Computed values

Task: estimate the rev-vdW-DF2//r2SCAN+rVV10 result for the reaction In (adatom) + Ga (top layer) → In (top layer) + Ga (adatom) (an adatom's exchange into the top layer) on GaSb(110) clean surface (1.58 nm² cell) (remark: not checked against measurements).
Answer: reaction energy 0.26 eV

Task: estimate the PBEsol ΔSCF on r2SCAN+rVV10 geometries result for a Ru atom (in O4Ru; bonded to 4 O, and to Si and 2 Ti of the surface) of reacted RuO4 (split into O3Ru (on Si and Ti) and O (on Si and Ti)) on pristine C54 TiSi₂(001) (coverage 0.64 per nm²) (remark: not checked against measurements; the thin slab distorts; the surface is metastable, as it has a lower form; other products may be lower; less sure for a transition metal in a compound).
Answer: core-level Ru 3d5/2 binding-energy shift (relative to Ru bonded to 4 O in gaseous RuO4, after adding the adsorbate-free surface's work function) -11.34 eV

Task: estimate the r²SCAN result for an O atom (bonded to 1 In and 3 Zn; 2.70 Å from the defect) at an O vacancy holding one H (charge -1; as H on metal; the missing O was bonded to 2 Ga and 1 Zn; nearest metals Ga at 1.9 Å, Zn at 2.1 Å, Ga at 2.7 Å, Ga at 3.1 Å and Zn at 3.4 Å) in InGaZnO₄ (amorphous) (remark: such values missed their lab check; a learned potential made the glass; it may ionize in a larger cell; metals trap two of the electrons, and in HSE06 such forms are almost never as stable as charge +1).
Answer: quadrupole coupling C_Q of ¹⁷O -2.53 MHz and field-gradient asymmetry η 0.30

Q: What does ωB97X-D3(BJ) give for gaseous MoCl5(SH)⁺ (doublet, rearranged, cation of: pentachloro(sulfanyl)molybdenum)?
A: The zero-point energy is 0.494 eV, the lowest harmonic wavenumber is 36 cm-1 and the highest harmonic wavenumber is 2712 cm-1.

Q: What does ωB97X-D3(BJ) give for the transition state of the gas-phase oxidative addition Ru(CH2CHCHCH2)(CO)2 + SiH2Cl2 → Ru(CH2CHCHCH2)(SiH2Cl)Cl(CO)2 (singlet path)?
A: The Si-Cl distance (breaking bond) is 2.17 Å, the Si-Cl Mayer bond order (breaking bond) is 0.85, the Ru-Si distance (forming bond) is 2.68 Å, the Ru-Si Mayer bond order (forming bond) is 0.35, the Ru-Cl distance (forming bond) is 2.46 Å and the Ru-Cl Mayer bond order (forming bond) is 0.48.

Q: What does r2SCAN+rVV10 give for the reaction SnH4(g) → SnH3* + H* (dissociative adsorption) at the two atoms of one dimer (bare Si and bare Si) on otherwise H-covered Si(001)-2×1 (2.36 nm² cell)?
A: The Sn-Si distance at the transition state (a bond that the reaction forms) is 3.40 Å, the H-Si distance at the transition state (a bond that the reaction forms) is 1.66 Å, the Sn-H distance at the transition state (a bond that the reaction breaks) is 1.87 Å and the lower bound on the transition state's imaginary frequency is 33 cm-1.

Q: What does scalar-relativistic MP2 give for a neutral Cl atom interacting with a neutral Ge atom in vacuum (lowest electronic state found, head-on collision, by centre-of-mass energy) (remark: not checked against measurements)?
A: The distance of closest approach (at 1 eV) is 1.629 Å, the distance of closest approach (at 3 eV) is 1.567 Å, the distance of closest approach (at 10 eV) is 1.431 Å, the distance of closest approach (at 30 eV) is 1.238 Å, the distance of closest approach (at 100 eV) is 0.967 Å and the distance of closest approach (at 300 eV) is 0.721 Å.

Task: estimate the r2SCAN+rVV10//rev-vdW-DF2 result for the dissociation of SiIOC(CH₃)(CHC(CH₃)(O))* into acac* and SiI* on Si-terminated IrSi(011) (b < a < c setting) (acac: acetylacetonate) (remark: the same calculation in rev-vdW-DF2 missed its lab check; a much lower path may exist).
Answer: activation barrier from the adsorbed reactant 1.51 eV

Q: What does r²SCAN give for a Si dangling bond (backed by three Si, a centre of the Pb family) near the interface of Si₄O₅N₂ on Si(001) (0.9 Å into the Si from interface 1, total charge 0, reaction: Si-H + H′2 → Si-H′ + HH′) (remark: one path at one site in one model; the same calculation in HSE06 missed its lab check)?
A: The energy of the initial state relative to the neutral passivated site alone and H2 in the gas is 0.49 eV, the energy of the transition state relative to the neutral passivated site alone and H2 in the gas is 2.54 eV and the energy of the final state relative to the neutral passivated site alone and H2 in the gas is 0.60 eV.

Q: What does LAK on r2SCAN geometries give for a Zn atom (neighbours O at 1.86 and 1.89 Å; nearest metal Ga at 2.79 Å; 1.39 Å from the defect) at an O vacancy holding one H (charge 0; as H on metal; the missing O was bonded to 2 Ga and 1 Zn; nearest metals Zn at 1.4 Å, Ga at 1.9 Å, Ga at 2.3 Å, Zn at 3.1 Å and Zn at 3.7 Å) in amorphous 1:3:2 indium-gallium-zinc oxide (remark: a learned potential made the glass; this form is never the stable one in HSE06)?
A: The net s spin on the atom (in its PAW sphere) is 0.041 electrons, the net p spin on the atom (in its PAW sphere) is 0.057 electrons and the net d spin on the atom (in its PAW sphere) is 0.019 electrons.

Task: estimate the RPBE//rev-vdW-DF2 result for the reaction RuCl2(CO)3(g) + 2/3 SiH3CH3(g) → Ru(s) + 2/3 SiCl3CH3(g) + 3 CO(g) + H2(g) (remark: this method missed its lab check, putting depositions too far uphill).
Answer: electronic reaction energy 0.53 eV, reaction free energy with each gas at 1 bar (200 °C) -1.49 eV, reaction free energy with each gas at 1 bar (300 °C) -1.87 eV and reaction free energy with each gas at 1 bar (400 °C) -2.24 eV

Q: What does DLPNO-CCSD(T)/CBS//B3LYP-D4 plus ωB97M-V/SMD solvation give for the aqueous cleavage of the Si-As bond of SiH2(OH)-AsH2 (a cluster model of arsenic-doped silicon) by F⁻ (3 further explicit waters, etchant at 1 mol/L, associative path) (remark: this method missed its lab check)?
A: The Gibbs energy barrier at 25 °C (largest rise from the reactants or any minimum reached first) is 50.7 kJ/mol and the log10 of the Eyring rate per bond in s⁻¹ (25 °C, 1 mol/L of etchant) is 3.9.

Q: What does r2SCAN+rVV10 give for B(OEt)3 adsorbed on hydroxylated α-Al2O3(0001), with 15.3 bridging OH per nm² (coverage 0.73 per nm², intact)?
A: The deformation energy of the surface is 0.03 eV, the deformation energy of the adsorbate is 0.07 eV, the interaction energy of the deformed adsorbate and surface is -1.11 eV and the nonlocal dispersion term of the adsorption energy is -0.56 eV.

Task: estimate the LAK on r2SCAN geometries result for an O atom (bonded to 4 In; 3.29 Å from the defect) at an O vacancy holding two H (charge +2; as one H on metal and a hydroxyl; the missing O was bonded to 3 In; nearest metals In at 1.8 Å, In at 2.3 Å, In at 2.3 Å, In at 3.2 Å and In at 3.6 Å) in amorphous 10:1:1 indium-gallium-zinc oxide (remark: such values missed their lab check; a learned potential made the glass).
Answer: quadrupole coupling C_Q of ¹⁷O 2.45 MHz

Task: estimate the PBEsol ΔSCF on r2SCAN+rVV10 geometries result for a Mo atom (in Cl3MoO; bonded to O and 3 Cl, and to Ni and Al of the surface) of reacted MoOCl4 (split into Cl3MoO (on Al and Ni) and Cl (on Al and Ni)) on bare NiAl(110) (coverage 1.08 per nm²) (remark: its lab check passed, but had no case like this; its calibration, in a metal, may not carry over; other products may be lower; less sure for a transition metal in a compound).
Answer: core-level Mo 3d5/2 binding energy (from the Fermi level, calibrated to one measured line) 228.81 eV

Task: estimate the r2SCAN+rVV10 result for adsorbed F₂ on an isolated S-deficient MoS₂ monolayer, one out of every 16 upper-face S atoms being absent (coverage 0.72 per nm², reacted: split into 2 × F (on Mo), 1 F-F bond opened).
Answer: shortest bond from adsorbate F to surface Mo 2.01 Å

Q: What does LDA give for RP-phase Sr₄Ti₃O₁₀ with 1 Sn_Ti per 2 f.u. (stress-free, space group C2/m, the ideal Ruddlesden-Popper cell's axes a ≤ b, single domain at 0 K and fixed strain) (remark: the same calculation in r2SCAN+rVV10 missed its lab check)?
A: The permittivity between fields of ±1 MV/cm (along a) is 83.7, the polarization induced by 1 MV/cm (along a) is 7.32 μC/cm² and the energy density stored at 1 MV/cm (along a) is 3.50 J/cm³.

Q: What does HSE06-D3(BJ)//r2SCAN+rVV10 give for the etch step (*O)SiF3 + HF(g) + NH3(g) → *OH + NH3(g) + SiF4(g) (HF breaking the last Si-O back bond, with NH3 as the proton's relay; once the site has reacted with 2 HF) on α-cristobalite SiO2(101) with 4.9 F per nm² (1.63 nm² cell) (remark: the saddle covers only a later part of the step)?
A: The calculated gap of the thin slab with its surface states (at the transition state) is 7.57 eV.

Q: What does rev-vdW-DF2 give for CH3C(CH2)N adsorbed on Al-terminated θ-CuAl2(001) (remark: this method missed its lab check)?
A: The formation energy (against CH4(g), NH3(g) and H2(g)) is 1.75 eV.

Task: estimate the LAK result for interstitial O atom in a symmetric Mo(110)/amorphous Al₂O₃/Mo(110) structure (1.3 Å from the electrode's outer plane at interface 2, 8.9×10¹³ per cm²) (remark: one site in one model; not checked against measurements).
Answer: formation energy at the electrode's Fermi level (against O2 molecules) -3.83 eV

Q: What does r2SCAN+rVV10 give for H2S adsorbed on Si0.5Ge0.5(100)-(2×1), with one H on each dimer atom (coverage 0.82 per nm², intact) (remark: not checked against measurements; one random arrangement of the alloy)?
A: The adsorption energy (negative if bound) is -0.22 eV.

Q: What does GGA-PBEsol give for wurtzite Al₀.₆₇Sc₀.₃₃N with substitutional Ti (2.08% of cations) and substitutional C (2.08% of anions) (stress-free, one quasi-random Al31Sc16TiCN47 cell, single domain) (remark: not checked against measurements)?
A: The piezoelectric constant e33 is 2.81 C/m², the piezoelectric constant e31 is -0.79 C/m², the piezoelectric constant e15 is -0.23 C/m² and the piezoelectric constant e31,f of a clamped film is -2.90 C/m².

Q: What does HSE06 on r2SCAN geometries give for a Ga atom (neighbours O at 1.79, 1.86, 1.88 and 1.88 Å; nearest metal Zn at 2.83 Å; 2.54 Å from the defect) at interstitial H (charge 0; as H on metal; nearest metals Ga at 1.8 Å, Ga at 2.5 Å, Zn at 2.7 Å, Zn at 3.1 Å and Zn at 3.3 Å) in amorphous 1:3:6 indium-gallium-zinc oxide (remark: a learned potential made the glass; this method's Ga and In couplings were 30 to 70% too small in two measured radicals; the isotropic part lacks core polarization; this form is never the stable one in HSE06)?
A: The isotropic ⁶⁹Ga hyperfine coupling is -40.1 MHz, the principal ⁶⁹Ga hyperfine value (smallest in size) is -38.8 MHz, the principal ⁶⁹Ga hyperfine value (middle in size) is -40.2 MHz and the principal ⁶⁹Ga hyperfine value (largest in size) is -41.3 MHz.

Q: What does r²SCAN give for an O atom (bonded to 1 Ga and 3 Zn; 3.02 Å from the defect) at an O vacancy holding two H (charge +2; as one H on metal and a hydroxyl; the missing O was bonded to 1 In and 2 Zn; nearest metals Zn at 1.9 Å, In at 2.2 Å, Zn at 2.4 Å, In at 3.1 Å and Zn at 3.6 Å) in amorphous 2:1:3 indium-gallium-zinc oxide (remark: such values missed their lab check; a learned potential made the glass)?
A: The quadrupole coupling C_Q of ¹⁷O is 3.24 MHz and the field-gradient asymmetry η is 0.46.

Q: What does r2SCAN with HSE06 band edges give for an interstitial C atom in YAl₃N₄ (yttrium aluminum nitride) [Cm] (an ordered alloy) (remark: a lower state may be missing; the host's gap may be too narrow)?
A: The transition level above valence band (+2/+1) is 1.83 eV, the transition level below conduction band (+2/+1) is 1.88 eV, the transition level above valence band (-1/-2) is 3.10 eV and the transition level below conduction band (-1/-2) is 0.61 eV.

Q: What does PBE0-D3(BJ)//ωB97X-D3(BJ) give for gaseous WCl2Br⁺ (triplet, cation of: bromodichlorotungsten) (remark: the singlet is spin-contaminated, so the true gap may differ much; a ground state's spin is unsure)?
A: The electronic energy of the singlet relative to the triplet is 0.15 eV.

Q: What does HSE06 on r2SCAN+rVV10 geometries give for P21/c HfO₂ co-doped with 6.25% Gd and 3.12% Ti on the cation sublattice, charge-compensated by vacancies on 1.56% of O sites (stress-free, one quasi-random Hf29Gd2TiO63 cell) (remark: not checked against measurements; 4f levels left out)?
A: The highest filled level relative to the polar Pca21 phase's (aligned at the anions) is 0.02 eV and the lowest empty level relative to the polar Pca21 phase's (aligned at the anions) is 0.00 eV.

Task: estimate the r2SCAN with HSE06 band edges result for a C atom occupying a Ge lattice site in quartz-type GeO₂ (with the pure elements as reservoirs) (remark: not checked against measurements).
Answer: formation energy with Fermi level in mid gap 3.12 eV and most stable charge with Fermi level in mid gap 0.00 e

Q: What does harmonic transition-state theory on r2SCAN+rVV10//rev-vdW-DF2 give for RuH(PF₃)₃* → Ru(PF₃)₃* + H* on Ru/Si-terminated RuSi(110) with the CsCl structure (remark: the same calculation in rev-vdW-DF2 missed its lab check on barriers)?
A: The log10 of the forward rate constant in s⁻¹ (200 °C) is 3.0, the log10 of the forward rate constant in s⁻¹ (300 °C) is 4.9, the log10 of the forward rate constant in s⁻¹ (400 °C) is 6.3 and the log10 of the backward rate constant in s⁻¹ (300 °C, per site at unit coverages) is 5.1.

Task: estimate the HSE06 result for a Ge atom occupying a Ga lattice site in CuAu-I GaAlAs₂ (an ordered alloy) (remark: a further charge may be stable; this method missed its lab check).
Answer: highest stable charge 1 e and lowest stable charge 0.00 e

Task: estimate the DD-PBE0 on HSE06 geometries result for an O atom occupying a N lattice site in w-AlN (charge 0, spin 1/2, about Cs symmetry, nucleus: N with 4 Al at 1.87 to 1.89 Å, 1.89 Å from the atom with the most spin, mean of 4 alike) (remark: this charge is never the stable one).
Answer: isotropic ¹⁴N hyperfine coupling a 32.0 MHz, axial ¹⁴N hyperfine coupling b (A∥ = a + 2b) 1.80 MHz, quadrupole coupling eQVzz/h of ¹⁴N -0.19 MHz and net spin on the atom (in its Voronoi cell) 0.053 electrons

Task: estimate the r2SCAN+rVV10 result for an isolated slab with 6 metal-atom layers built from bulk non-polar Pbcn HfO₂ in the (100) orientation (indexed on a 4.9 × 5.7 × 5.2 Å cell, with 1 HF taken up on each face per 30 Å² cell) (remark: the same calculation in HSE06 missed its lab check; sensitive to the arrangement of H; the k-mesh can miss a band edge).
Answer: ionisation energy (from the bulk band edge, mean of both faces) 8.38 eV